Computed values

orthorhombic Zr2ZnAs in Amm2 by DFT-r2SCAN -> EFG V_zz (Zn) -3.81 ×10²¹ V/m², η of the EFG at Zn 0.73, magnitude of C_Q(Zn) 11.2 MHz, highest Zn NQR frequency 3.11 MHz, EFG V_zz (As) -4.59 ×10²¹ V/m², η of the EFG at As 0.38
tetragonal Nb8PdSi2Sb4 in I-42m by DFT-r2SCAN -> EFG V_zz (Nb) 5.01 ×10²¹ V/m², η of the EFG at Nb 0.54, magnitude of C_Q(Nb) 38.7 MHz, highest Nb NQR frequency 6.30 MHz, EFG V_zz (Pd) -1.26 ×10²¹ V/m², η of the EFG at Pd 0.00
tetragonal Cs2CuF6 in I4/mmm by DFT-r2SCAN -> EFG V_zz (Cs) -0.40 ×10²¹ V/m², η of the EFG at Cs 0.00, magnitude of C_Q(Cs) 0.034 MHz, highest Cs NQR frequency 0.007 MHz, EFG V_zz (Cu) 14.4 ×10²¹ V/m², η of the EFG at Cu 0.00
rhombohedral hafnium tin carbide in R-3m by DFT-r2SCAN -> EFG V_zz (C) 0.14 ×10²¹ V/m², η of the EFG at C 0.00
monoclinic Tl2ZrTe3 in P21/m by r2SCAN+rVV10 -> EFG V_zz (Zr) -1.99 ×10²¹ V/m², η of the EFG at Zr 0.45, magnitude of C_Q(Zr) 8.48 MHz, highest Zr NQR frequency 2.45 MHz
InPaBr6 in C2/m by r2SCAN+rVV10 -> EFG V_zz (In) -2.57 ×10²¹ V/m², η of the EFG at In 0.13, magnitude of C_Q(In) 47.9 MHz, highest In NQR frequency 7.97 MHz, EFG V_zz (Pa) -5.93 ×10²¹ V/m², η of the EFG at Pa 0.27
hexagonal Hf3CoGa3Ge2 in P-62m by DFT-r2SCAN -> EFG V_zz (Ge) -7.17 ×10²¹ V/m², η of the EFG at Ge 0.00, magnitude of C_Q(Ge) 34.0 MHz, highest Ge NQR frequency 5.66 MHz
trigonal EuZn2As2 in P-3m1 by DFT-r2SCAN -> EFG V_zz (Eu) -0.70 ×10²¹ V/m², η of the EFG at Eu 0.00, magnitude of C_Q(Eu) 15.3 MHz, highest Eu NQR frequency 4.59 MHz, EFG V_zz (Zn) 0.55 ×10²¹ V/m², η of the EFG at Zn 0.00